PBEsol run on VTa2Si6 (C222), (001) face, 13.0 Å thick finished: average nearest-neighbour interatomic distance = 2.522 angstrom, extent of the slab's atomic coordinates along the surface normal = 10.84 angstrom, shortest interatomic distance = 2.488 angstrom
PBE run on γ-potassium nitrate, Sr at the K position (SrK), 1 out of 7 finished: energy of substitution = -0.9 eV
r2SCAN run on RuMoSi (F-43m), (110) face, 6.1 Å thick finished: density of electronic states g(E) within roughly 0.2 eV on either side of the Fermi level = 0.756 states/eV per atom
PBE run on alpha-lead fluoride, (001) face, 3.9 Å thick finished: surface formation energy = 0.2 J/m^2
Stillinger-Weber (force field) run on ordered ZnSe0.2Te0.8 (R3m) finished: elastic constant C44 = 22.63 GPa, polycrystalline Poisson's ratio ν (Hill average) = 0.324, longitudinal wave velocity of the polycrystalline aggregate = 4.086 km/s, shear sound speed (polycrystalline) = 2.084 km/s, ΘD (elastic) = 231.2 K
r2SCAN run on alumotantite (aluminum tantalate), (010) face, 5.6 Å thick finished: surface formation energy = 1.0 J/m^2
SevenNet-l3i5 (machine-learned potential) run on AlZr2NbO8 (I-4) finished: E_form = -3.0 eV per atom
PBEsol run on GaIn2As3 (Cm), neutral In-on-Ga antisite (InGa), 30-atom simulation cell finished: calculated HOMO-LUMO gap = 0.000 eV